First-principles data

beta-tin selenide by r²SCAN+rVV10 => E_f(V_Se) at the surface 1.88 eV